First-principles data

NbRuCuAl (space group Pmmm), neutral Cu vacancy defect, 32-atom host supercell, chemical potentials taken from the elemental phases | PBEsol | formation energy 0.93 eV
ordered Sc$_{0.6}$In$_{0.4}$N (space group C2/m), neutral O at an interstitial site, 30-atom host supercell, chemical potentials taken from the elemental phases | MACE-MPA-0+D3(BJ) (machine-learned potential) | formation energy 0.79 eV